Computed values

Task: estimate the r²SCAN ΔSCF on r²SCAN+rVV10 geometries result for a Zr atom (in C4H13N2OZr; bonded to 2 N and O, and to 2 O of the surface) of the adsorbed product of the step O-Zr(NMe2)3* + H2O → O-Zr(NMe2)2(OH)* + HNMe2 (earlier: Zr(NMe2)4 binds at O-H and loses NMe2 as HNMe2) on hydroxylated (-111) face of monoclinic-phase ZrO2 bearing 4.5 bridging OH groups per square nanometer (areal coverage of 0.75 per square nanometer) (remark: its lab check passed, but had no case like this; the product may have lower forms; less sure for a transition metal in a compound).
Answer: core-level Zr 3d5/2 binding-energy shift (relative to the substrate's own line) -0.54 eV, initial-state part of the Zr 3d5/2 shift (relative to the substrate's own line) -0.69 eV and final-state (screening) part of the Zr 3d5/2 shift (relative to the substrate's own line) 0.15 eV